First-principles data

## Ni$_{4}$W$_{3}$Ta$_{2}$ (space group I4mm, no. 107)
r2SCAN results
E$_{form}$: -0.14 eV per atom